DFT-HSE06 run on Mg2In2BrCl5 in I4/mmm (remark: doubtful: it includes the strain energy of another functional's geometry) finished: E_mix (ref. MgInCl3 and MgInBr3, both Pm-3m) = 1.251 meV/atom